Computed values

## GdMnSb2O8 [P2, monoclinic]
HSE results
remark: doubtful: the cell and its end members may not have kept one structure
enthalpy of mixing ΔH_mix from the P2/c end members GdSbO4 and MnSbO4: 55.59 meV atom⁻¹